Computed values

3-hexyne adsorbed on bare W(110) (1.13 nm² cell) was studied in rev-vdW-DF2//r2SCAN+rVV10 (remark: this method missed its lab check on desorption), where its non-dissociative adsorption energy (negative if bound) equals -4.49 eV. Within ωB97M-V//r2SCAN+rVV10, bis(ethylcyclopentadienyl)ruthenium adsorbed on a full inhibitor layer of butyltrihydroxysilane (bound by Si(nBu)(OH)3 + H* → SiC4H11O2* + H2O; 2.8 per nm²) on a-SiO2 with a surface OH coverage of 4.1 per nm² (1.45 nm² of surface per supercell) (remark: not checked against measurements; one patch of a glass that a learned potential made; the slab has a lower form) is found to have a non-dissociative adsorption energy (negative if bound) of -1.04 eV. Within rev-vdW-DF2//r2SCAN+rVV10, MoCl5 adsorbed on a full inhibitor layer of trimethylamine (bound by NMe3 → C3H8N* + ½ H2; 3.3 per nm²), less one molecule per cell, on Mo (110), bare (1.54 nm² of surface per supercell) (remark: not checked against measurements) is found to have a non-dissociative adsorption energy (negative if bound) of -5.29 eV. Tris(dimethylamino)silane adsorbed on a full inhibitor layer of aniline (bound by aniline → C6H6N* + ½ H2; 1.9 per nm²) on Ru (0001), bare (1.57 nm² of surface per supercell) was studied in r2SCAN+rVV10 (remark: not checked against measurements), where its non-dissociative adsorption energy (negative if bound) equals -0.98 eV. Dicarbonyl(cyclopentadienyl)(ethyl)ruthenium adsorbed on a full inhibitor layer of acetic acid (bound by AcOH + NH2* → C2H3O2* + NH3; 4.3 per nm²), less one molecule per cell, on amorphous Si3N4 with surface densities of 4.3 NH2 and 4.3 NH per nm² (1.16 nm² of surface per supercell) was studied in r2SCAN+rVV10 (remark: not checked against measurements; one patch of a glass that a learned potential made; the slab has a lower form), where its non-dissociative adsorption energy (negative if bound) equals -0.86 eV. Within ωB97M-V//r2SCAN+rVV10, HfCl4 adsorbed on a full inhibitor layer of ethanol (bound by EtOH + OH* → C2H5O* + H2O; 5.4 per nm²), less one molecule per cell, on amorphous Al2O3 with 7.2 OH per nm² (1.11 nm² cell) (remark: not checked against measurements; one patch of a glass that a learned potential made; the slab has a lower form) is found to have a non-dissociative adsorption energy (negative if bound) of -1.68 eV. Within r2SCAN+rVV10, tetrakis(dimethylamido)hafnium adsorbed on a full inhibitor layer of bis(dimethylamino)dimethylsilane (bound by SiMe2(NMe2)2 + H* → SiC4H12N* + C2H7N; 1.7 per nm²), less one molecule per cell, on a-HfO2 with a surface OH coverage of 6.7 per nm² (1.19 nm² of surface per supercell) (remark: not checked against measurements; one patch of a glass that a learned potential made) is found to have a non-dissociative adsorption energy (negative if bound) of -1.45 eV. Bis(ethylcyclopentadienyl)ruthenium adsorbed on a full inhibitor layer of hexanethiol (bound by HexSH → C6H13S* + ½ H2; 5.6 per nm²), less one molecule per cell, on TiN(100) (clean surface) (1.78 nm² of surface per supercell) was studied in rev-vdW-DF2//r2SCAN+rVV10 (remark: not checked against measurements), where its non-dissociative adsorption energy (negative if bound) equals -0.56 eV. (cyclopentadienyl)tris(dimethylamido)hafnium adsorbed on a full inhibitor layer of 1-octanethiol (bound by OctSH → C8H17S* + ½ H2; 6.1 per nm²), less one molecule per cell, on Cu (111), bare (1.48 nm² of surface per supercell) was studied in r2SCAN+rVV10 (remark: not checked against measurements), where its non-dissociative adsorption energy (negative if bound) equals -0.57 eV.